Ba3Al2Ge3 in Cmcm by DFT-r2SCAN => real part of the dielectric constant at a wavelength of 633 nm 13, absorptive part ε2 of the complex permittivity for 633 nm light 18